First-principles data

| formula | space group | theory | result |
|---|---|---|---|
| rocksalt ScS | Fm3̄m, No. 225 | DFT-r2SCAN | Sc-projected ⟨ωph⟩ 172 cm^-1; S-projected ⟨ωph⟩ 273 cm^-1 |
| HoAsS | Pnma | DFT-r2SCAN | mean vibrational frequency 171 cm^-1; Debye temperature from the mean phonon frequency 329 K; widest phononic band gap 0 cm^-1; vibrational zero-point energy 31.9 meV/atom; cV(298 K) 0.258 kJ/(kg K) |
| tetragonal LaB₂C₂ | P4/mbm, No. 127 | DFT-r2SCAN | La-projected ⟨ωph⟩ 125 cm^-1; B-projected ⟨ωph⟩ 698 cm^-1; C-projected ⟨ωph⟩ 672 cm^-1 |
| orthorhombic K₂PdO₂ | Immm, No. 71 | DFT-r2SCAN | K-projected ⟨ωph⟩ 144 cm^-1; Pd-projected ⟨ωph⟩ 190 cm^-1; O-projected ⟨ωph⟩ 369 cm^-1 |